- Hf4InN3 (P63/mmc), neutral H interstitial, 48-atom cell: PBEsol (remark: doubtful) electronic density of states near the Fermi level (within about 0.4 eV) 0.254 states/eV per atom
- Al3 Ga2 In1 P6 (#115), substitutional Pb on the Ga site (PbGa), 1 in 4: HSE06 calculated largest eigenvalue gap in the neighborhood of the Fermi level 0.906 eV, calculated energy of the lowest unoccupied state relative to the highest occupied state 0.000 eV
- Mo1 N1 (#221), substitutional F on the N site (FN), 1 in 12: PBEsol substitution energy -2.02 eV
- Ti4CrN5 (I4/mmm), (110) surface, 8.4 Å film: LDA (remark: not the ground state) electronic density of states near the Fermi level (within about 0.2 eV) 0.372 states/eV per atom, degree of spin polarisation around EF -8.46 %, max. atomic spin moment ms 3.386 μ_B
- Al1 Bi1 Hf1 Pt2 Zr1 (#82): PBEsol CBM effective mass 0.67 m_0
- Ag3 Mg3 Zn2 (#71), (0 1 0) surface plane, 11.2 Å film: r²SCAN surface energy γ 0.86 J m-2
- Ca1 Ni2 Pd1 (#166), neutral Ca monovacancy (VCa) (6-fold site), 36-atom cell, from the pure elements: r²SCAN formation enthalpy 3.56 eV
- Al2 As3 B3 Sb2 (#44), (0 1 0) surface plane, 7.5 Å film: rev-vdW-DF2 (remark: doubtful: it includes the strain energy of another functional's geometry) surface energy γ 0.85 J m-2
- Cl6 In2 K1 Y1 (#146), neutral Cl monovacancy (VCl) (site 1 of 2), 30-atom cell, from the pure elements: r²SCAN formation enthalpy 4.20 eV
- Sc3RhNi2 (P4/mmm), (110) surface, 6.6 Å film: PBEsol work function φ 3.85 eV
- Al2 In1 Pd8 (#2): r²SCAN length of lattice vector a 4.077 Å, lattice parameter b 6.306 Å, lattice parameter c 7.146 Å
- Pt3 Yb1 (#221), substitutional Ir on the Pt site (IrPt), 1 in 24: PBEsol (remark: doubtful) max. atomic spin moment ms 0.512 μ_B